At the r2SCAN meta-GGA level, a Zn_In center in zinc blende indium monoarsenide [F4̄3m, no. 216] (in the q = -1 charge state) (remark: the host's gap nearly or wholly closes in this functional) shows a stretching force constant between Zn and As (the 4 nearest As) of 3.6 eV/Å².